Calculated properties

r2SCAN on a learned potential's geometries gives one additional B atom incorporated in an amorphous Al₆₀Ti₄₀ matrix (averaged over the simulated samples) (remark: a learned potential made the glass; too high, as those sites weren't relaxed in DFT) a median relative energy of the remaining sites above the ground-state site of 1.46 eV.

r2SCAN on a learned potential's geometries predicts that one additional O atom incorporated in an amorphous W₃₉Si₂₃N₃₈ matrix (averaged over the simulated samples) (remark: a learned potential made the glass; too high, as those sites weren't relaxed in DFT) has a median relative energy of the remaining sites above the ground-state site of 2.92 eV.